r2SCAN meta-GGA gives orthorhombic RaZnOS in Cmcm a hole effective mass along [001] of 0.37 m_0, a m*_h,b of 1.6 m_0 and a hole effective mass along a of 2.6 m_0. r2SCAN+U gives Sr2FeSbO6 in P-1 a maximum spin moment within an atomic sphere of 4.01 μ_B. r2SCAN meta-GGA predicts that tetragonal HfCuAu in P4/mmm has a free-carrier plasma frequency of 3.14 eV, a √⟨v_F²⟩ of 4.53 ×10⁵ m/s, a ρ·λ of 24.7 ×10⁻¹⁶ Ω m², a smallest principal plasma frequency of 2.46 eV, a largest principal value of ω_p of 3.43 eV and a product of resistivity and electron mean free path along the most favourable axis of 20.9 ×10⁻¹⁶ Ω m². r2SCAN meta-GGA gives tetragonal Ni4PdAlAs in P4/mmm a Bader partial charge averaged over Ni sites of -0.15 e, a Bader partial charge averaged over Pd sites of -1.05 e, a Bader partial charge averaged over Al sites of 1.90 e and a Bader partial charge averaged over As sites of -0.24 e. r2SCAN meta-GGA gives monoclinic Nd4Al2O9 in P21/c an electron mass 18° off the [101] direction of 0.52 m_0 and a m_e* perpendicular to that axis of 0.56 m_0. r2SCAN shifted to the HSE06 gap gives orthorhombic CeDyS3 in Pnma (remark: 4f levels left out) a computed absorption onset relative to the band gap of 0.08 eV, a threshold energy for direct absorption of 10 per micrometer of 3.57 eV, a direct contribution to the absorption coefficient at 589 nm of 8.1 per μm and an ideal solar cell efficiency for a 0.5 μm thick absorber with direct absorption only of 28.2 %. r2SCAN meta-GGA gives tetragonal Hf2TiZn3 in P4/mmm a distance between the nearest titanium and zinc atoms of 2.71 Å and a distance between the nearest hafnium and zinc atoms of 2.83 Å. r2SCAN+U gives rhombohedral FePdF6 in R-3 a VB effective density of states at room temperature of 5e+19 cm^-3, a splitting between the top valence band and the next same-spin band of 1.19 eV and a depth of the opposite-spin valence-band top below the VBM of 0.91 eV.